Calculated properties

| crystal | symmetry | functional | result | measured |
|---|---|---|---|---|
| Ta2WReB6 | Amm2 | PBE | ρ 13.66 g/cm^3; energy above the convex hull of competing phases 75 meV per atom; cohesion energy 7.50 eV/atom; DOS at EF 0.31 per eV per atom | - |
| PbRe2O6 | P4/mmm | r2SCAN | ρ 9.67 g/cm^3; energy above the convex hull of competing phases 67 meV per atom; cohesion energy 5.46 eV/atom; DOS at EF 0.30 per eV per atom | - |
| Mn2FeO3 | C2/c | r²SCAN+U | ρ 5.52 g/cm^3; energy above the convex hull of competing phases 16 meV per atom | - |
| hexagonal rubidium manganese trichloride | - | r²SCAN+rVV10 | ρ 3.24 g/cm^3; energy above the convex hull of competing phases -12 meV per atom; cohesion energy 3.63 eV/atom | density 3.107 g/cm³ (hexagonal, hexagonal BaTiO3 type, X-ray density) |
| 1T-lithium titanium disulfide | P-3m1 | r2SCAN | ρ 3.06 g/cm^3; energy above the convex hull of competing phases -36 meV per atom; cohesion energy 4.68 eV/atom; DOS at EF 0.31 per eV per atom | - |
| barium vanadium sulfide (BaVS3) | P6_3/mmc | r2SCAN | ρ 4.29 g/cm^3; cohesion energy 4.70 eV/atom; DOS at EF 0.43 per eV per atom | BaVS3 (hexagonal, P63/mmc): density 4.28 g/cm³ (X-ray diffraction) |
| NiVBr6 | R-3 | r²SCAN+U+rVV10 | ρ 5.03 g/cm^3; energy above the convex hull of competing phases 129 meV per atom; DOS at EF 0.41 per eV per atom | - |
| trichloramine (NCl3) | Cmc2_1 | r²SCAN+D4 | ρ 2.07 g/cm^3; energy above the convex hull of competing phases 529 meV per atom | NCl3 (Pnma): density 2.05 g/cm³ (single crystal, measured density) |
| Rb3BiF6 | R3 | r2SCAN | ρ 4.38 g/cm^3; energy above the convex hull of competing phases 12 meV per atom; cohesion energy 3.80 eV/atom | - |
| EuMg2Sb2 | P-3m1 | PBE | ρ 4.97 g/cm^3; energy above the convex hull of competing phases -121 meV per atom; cohesion energy 2.81 eV/atom; DOS at EF 0.16 per eV per atom | - |
| TcMn6Ir6 | I4/mmm | r2SCAN | ρ 14.62 g/cm^3; cohesion energy 5.67 eV/atom; DOS at EF 0.537 per eV per atom | - |
| CoRh | P-6m2 | r2SCAN | ρ 10.67 g/cm^3; cohesion energy 5.07 eV/atom; DOS at EF 0.78 per eV per atom | - |
| rock-salt ZrSe | Fm-3m | r²SCAN+rVV10 | ρ 6.96 g/cm^3; cohesion energy 5.54 eV/atom; DOS at EF 0.755 per eV per atom | - |
| CsCa4Bi3 | P4/mmm | r²SCAN+rVV10 | ρ 4.52 g/cm^3; energy above the convex hull of competing phases 126 meV per atom; cohesion energy 3.04 eV/atom | - |
| HfIr2Pt | P4/mmm | PBE | ρ 19.90 g/cm^3; cohesion energy 7.52 eV/atom; DOS at EF 0.46 per eV per atom | - |
| Ba2ZnBi2 | Pmmn | r2SCAN | ρ 6.55 g/cm^3; cohesion energy 2.94 eV/atom; DOS at EF 0.03 per eV per atom | - |